{"formula": "RbCdBiF6", "sg": "P312", "xc": "DFT (LDA)", "calculated lowest direct bandgap [eV]": 4.561}